Simulation summary

At the optB88-vdW on rev-vdW-DF2 geometries level, an ordered monolayer of the alcohol C10H5F17O (R-OH → RO* + H*, R = 1H,1H,2H,2H-perfluorodecyl, H* on a surface anion) on β-Ga₂O₃, clean (010) surface (remark: not checked against measurements; the uncoated surface has a lower, rebuilt form; a small difference, which magnifies errors; at one density or more, includes a rearrangement of the surface) shows a reaction energy per added molecule (on going from 1.46 to 2.91 per nm², negative if favourable) of -2.6 eV.

According to HSE06, interstitial Li in Aurivillius-phase SrBi2Ta2O9 (space group Cmc21) has a distance from the Li atom to its nearest neighbour, O (charge +1) of 1.77 Å.